Simulation summary

- V-Ni-Ru compound VNiRu2 [P4/mmm]: DFT (r2SCAN) volume 12.6 Å³/atom